Computed values

rhombohedral Cd5S4Se in R3m, rhombohedral; r2SCAN and r2SCAN+rVV10; largest linear electro-optic coefficient: 3.84 pm/V; maximum n³r: 52.1 pm/V; maximum electro-optic figure of merit n³r/ε (ε along the field): 5.72 pm/V
cubic NNb4Ni2 in Fd-3m, cubic; r2SCAN; pressure derivative of the highest mode frequency: 3.7 cm-1/GPa; mode Grüneisen parameter of the highest-frequency phonon: 1.46; lowest mode Grüneisen parameter γ_i, excluding modes below 50 cm-1: -0.1; B: 232 GPa